Simulation summary

Task: estimate the r²SCAN+rVV10 result for the band of the bend of OH bonded to Hf (the higher in wavenumber of 2 such; one mode per cell) at the reacting site after the step Hf-O-H* + SiMe3(NMe2) → Hf-O-SiMe3* + HNMe2 (earlier: HfCl4 binds at O-H and loses Cl as HCl, then H2O replaces the grafted group's Cl with OH, releasing HCl (three times)) on α-cristobalite SiO₂(101) with a single-silanol density of 4.9 nm⁻² (1.6 nm² cell) (remark: such values missed their lab check in r2SCAN+rVV10; the product may have lower forms; less sure, as it couples to atoms that were held).
Answer: harmonic frequency 722 cm-1

Q: What does DFT-PBEsol give for the band of the Si-B stretch of BH2 bonded to Si and Sn (one mode per cell) at the reacting site after the step BH3(g) → BH2* + H* (at the two atoms of one dimer (bare Si and bare Sn)) on clean (2 × 1) Si(001) surface (2.4 nm² cell) (remark: the product may have lower forms)?
A: The harmonic frequency is 521 cm-1.